Computed values

Calculations on a surface Cu atom (bonded to 9 Cu, and to O of the adsorbate; 0.1 Å above the adsorbate-free surface's top heavy atom; one of 2 alike) beside intact adsorbed SiMe(OMe)3 on bare Cu(111) (coverage 1.14 per nm²) with PBEsol ΔSCF on r2SCAN+rVV10 geometries (remark: its lab check passed, but had no case like this) yield a core-level Cu 2p3/2 binding energy (from the Fermi level, calibrated to one measured line) of 932.46 eV and a core-level Cu 2p3/2 binding-energy shift (relative to the substrate's own line) of -0.35 eV.